crystal; system; method; remark; log10(reaction probability per collision from the gas) at 300 °C, site blocking by the layer ignored
surface reaction CH3CH2I_ads → CH3CHI_ads + H_ads on Mo(110) with 5.3 × 10¹⁴ cm⁻² of preadsorbed Br; 1.12 nm² cell; harmonic transition-state theory on r²SCAN+rVV10//rev-vdW-DF2; "the same calculation in rev-vdW-DF2 missed its lab check on clean surfaces' barriers; the layer rearranges into a higher form than its reference, and a lower one may exist; the path may rise further; any barrier to entering the layer is left out; only an estimate, as no saddle converged; further bonds break past the saddle"; -12.9
reaction Ru(CH2CHCHCH2)(PhEt)* → Ru(CH2CHCHCH2)* + PhEt* on Ru(10-15) precovered with 11.8 H per nm²; 1.69 nm² cell, PhEt: ethylbenzene; harmonic transition-state theory on RPBE//rev-vdW-DF2; may be too fast, as any rise to the separated fragments isn't counted; -7.0
CH3OH* → CH2OH* + H* on Ir(111) at a MeCp precoverage of 1.9 nm⁻²; 1.61 nm² cell; harmonic transition-state theory on r²SCAN+rVV10//rev-vdW-DF2; "the same calculation in rev-vdW-DF2 missed its lab check on clean surfaces' barriers; any barrier to entering the layer is left out"; -3.5
the reaction HCHO* → HCO* + H* on Rh(111) precovered with 11.9 F per nm²; 1.01 nm² cell; harmonic transition-state theory on RPBE//rev-vdW-DF2; "the barrier may be too high, as the path starts above the reactants' lowest state; any barrier to entering the layer is left out; only an estimate, as no saddle converged"; -14.1
dissociation of adsorbed SiH2Cl2 into SiH2Cl* and Cl* on Si-terminated TaSi2(10-12) bearing 7.9 CH3 per nm²; 1.53 nm² cell; harmonic transition-state theory on rev-vdW-DF2; "this method missed its lab check on clean surfaces' barriers; the layer has a lower arrangement that the search missed; the surface itself rearranges; the layer rearranges into a higher form than its reference, and a lower one may exist; the barrier may be far too high, as the top wasn't joined to the reactant; no saddle, as the path falls straight to the products; further bonds break past the saddle"; -21.5
reaction CoCp2* → Co(cyclo[CCHCHCHCH])(Cp)* + H* on Co/Si-terminated CoSi(100) precovered with 3.8 I per nm²; 1.56 nm² cell; harmonic transition-state theory on r²SCAN+rVV10//rev-vdW-DF2; "the same calculation in rev-vdW-DF2 missed its lab check on clean surfaces' barriers; the search may have missed a lower arrangement of the layer; any barrier to entering the layer is left out; the slab's lower magnetic state isn't used; may be too fast, as any rise to the separated fragments isn't counted"; 0.0